Computed values

At the r²SCAN+rVV10 level, butanoic acid adsorbed on amorphous Al2O3 with 7.2 OH per nm² (1.11 nm² cell) (remark: one patch of a glass that a learned potential made; the slab has a lower form) shows a shortest distance from the molecule's O to the surface's Al of 1.89 Å, a shortest distance from the molecule's H to the surface's O of 1.48 Å, a percentage elongation of the most stretched O-H bond of the adsorbate of 9 % and a Q_Bader(adsorbate) of -0.08 e.